First-principles data

| Formula | System | Theory | Remark | Result |
|---|---|---|---|---|
| amorphous SiO2 with 4.1 Si-CH3 per nm² | F atom (bonded to Si of the surface) of reacted ClF3 (split into ClF (with no bond to the surface), CH3F (with CH3 from the slab, with no bond to the surface) and F (on Si)), coverage 0.69 per nm² | HSE06 ΔSCF on r2SCAN+rVV10 geometries | not checked against measurements; one small patch, and a learned potential made the glass; other products may be lower | core-level F 1s binding-energy shift (relative to F bonded to Cl in gaseous ClF3, the mean over its unlike such atoms) -0.89 eV |
| O-transfer channel of the gas-phase Ni(PF3)3 + N2O reaction leading to NiO(PF3)3 + N2 | - | PW6B95-D3(BJ)//ωB97X-D3(BJ) (ωB97X-V for some structures) | the same calculation in ωB97M-V missed its lab check on transition metals' reaction enthalpies; a species has a lower, rearranged form; a species is a high-lying triplet, not what would really form | reaction enthalpy at 298 K -23.8 kJ/mol |
| amorphous HfO2 with 6.7×10¹⁴ OH/cm² | reaction O-H* + butanal → O-(butanal·H)*, slab cell with a surface area of 1.19 nm² | rev-vdW-DF2//r2SCAN+rVV10 | r2SCAN+rVV10 missed its lab check on barriers; one patch of a glass that a learned potential made; other bonds change too | activation barrier (from the adsorbed state) 0.60 eV; transition-state energy (relative to the separated reactants) -0.41 eV |
| gaseous ScH2⁺ | singlet, cation of: scandium dihydride | PBE0-D3(BJ)//ωB97X-D3(BJ) | a ground state's spin is unsure | electronic energy of the triplet relative to the singlet -0.02 eV |
| 3C-SiC (F-43m) with Bi on 1.56% of the Si sites (7.6×10²⁰ cm⁻³) | periodic array of neutral dopants, at the undoped r2SCAN lattice | r²SCAN | not checked against measurements | change from spin-orbit coupling in the Fermi level's depth in the band (undoped host with as many electrons in rigid bands) 0.000 eV |
| the gas-phase reaction W(iBu)Cl5 → WCl5 + iBu | - | a collision-limit estimate on r2SCAN-D4//PBE0-D3(BJ) | not checked against measurements; spin-orbit coupling is treated only roughly | log10 of an upper bound on the high-pressure rate constant in s⁻¹ (200 °C) 10.9; log10 of an upper bound on the high-pressure rate constant in s⁻¹ (300 °C) 12.6 |
| Si0.5Ge0.5(100), with OH on each dimer's Si and H on its Ge, on alternate sides of the row | recoil ejection of OH from the surface, 5.792 eV of recoil energy imparted along the outward normal to the entire OH moiety, attached via 1 O–Si bond with its O lying 0.57 Å beneath the topmost atom, 1.22 nm² simulation cell, 0 K, single run | r2SCAN molecular dynamics | - | magnetic moment within the OH's atomic spheres (at 6.97 fs) 0.00 μB; magnetic moment within the OH's atomic spheres (at 15.38 fs) 0.00 μB; magnetic moment within the OH's atomic spheres (at 25.88 fs) 0.41 μB; magnetic moment within the OH's atomic spheres (at 40.88 fs) 0.59 μB; magnetic moment within the OH's atomic spheres (at 58.88 fs) 0.66 μB |
| AlHCl(ads) → AlCl(ads) + H(ads) on the Rh(111) surface | - | harmonic transition-state theory on RPBE//rev-vdW-DF2 | - | log10 of the backward rate constant in s⁻¹ (300 °C, per site at unit coverages) 12.7 |
| gaseous Rh(OAc)2 | name: bis(acetato)rhodium | ωB97M-V without VV10//ωB97X-D3(BJ) | - | dipole moment 0.01 D |
| gas-phase silylation Ir(MeCp)(cod) + SiH4 → Ir(SiH3)(cod) + MeCpH | MeCpH: 1-methylcyclopentadiene, cod: 1,5-cyclooctadiene | ωB97X-D3(BJ) | - | transition-state entropy at 298 K and 1 bar (relative to the separated reactants, singlet path, step 2 of 2) -156.2 J/(mol K); zero-point contribution to the transition-state enthalpy (relative to the separated reactants, singlet path, step 2 of 2) 3.2 kJ/mol |
| a-InGaZnO (In:Ga:Zn = 1:1:4) | O atom (of a hydroxyl; neighbours Zn at 2.02 Å (which has 4 O), In at 2.10 Å (4 O), Zn at 2.34 Å (5 O); H at 1.009 Å; 1.01 Å from the defect) at interstitial H (charge -1; as a hydroxyl; nearest metals In at 2.5 Å, Zn at 2.7 Å, Zn at 2.7 Å, Zn at 2.7 Å and Zn at 2.7 Å) | LAK ΔSCF on r2SCAN geometries | a learned potential made the glass; metals trap two of the electrons, and in HSE06 such forms are almost never as stable as charge +1; includes a lasting rearrangement of the glass; without the cell's charged background, about 0.2 eV higher per unit of positive charge | core-level O 1s binding-energy shift (relative to its element's mean in the defect-free film) 0.37 eV |
| gas-phase reaction SeI2 → SeI + I | - | r2SCAN-D4//PBE0-D3(BJ) | spin-orbit coupling is treated only roughly | bond dissociation enthalpy at 298 K 144.9 kJ/mol |